We ran r2SCAN+rVV10 on a surface F atom (bonded to 2 Al; 0.1 Å above the adsorbate-free surface's top heavy atom) beside reacted CF2 (split into CF (on Al and O) and F (on Al)) on amorphous Al₂O₃ with 7.2 F atoms/nm² (surface concentration Γ = 0.90 nm⁻²) (remark: one small patch, and a learned potential made the glass; the surface is metastable, as it has a lower form; other products may be lower) and found that its min. F-Al bond distance is 1.80 angstrom and its largest bonded F–Al distance is 1.87 angstrom.